Computed values

According to DFT-PBE, the (100) surface of In2Ga3As5 (space group C2) (9.2 Å film) has an electron affinity (EA) of 3.9 eV.
At the DFT (LDA) level, an Ag dopant on a Sr site (Ag_Sr) in rocksalt SrO (space group Fm-3m, no. 225) (x_Ag = 12.5%) (remark: doubtful) shows a total magnetization of the cell of 0.002 Bohr magnetons and a maximum spin magnetic moment on a single atom of 0.000 Bohr magnetons.
At the DFT-PBEsol level, a (111) slab of Mg2OsH6 (space group Fm-3m, no. 225) (slab thickness = 11.5 Å) shows an ionization potential (IP) of 5.2 eV.
According to rev-vdW-DF2, the (010) surface of WMo (space group Cmmm) (6.7 Å film) has an electronic DOS in a window of about ±0.2 eV centered on the Fermi energy of 0.917 states/eV per atom.